Task: estimate the r2SCAN result for YRh3O6 (space group C2/m).
Answer: E_f -1.61 eV per atom

Task: estimate the r2SCAN result for monoclinic Lu2SiO6 (space group C2/c).
Answer: E_f -3.11 eV per atom

Task: estimate the r2SCAN result for tetragonal Ru2Nb9Mg2Na3 (space group P4/mmm).
Answer: E_f -0.06 eV per atom

Task: estimate the r2SCAN result for HfAl4C4 (space group P3m1).
Answer: net magnetic moment μ 0.00 μB/atom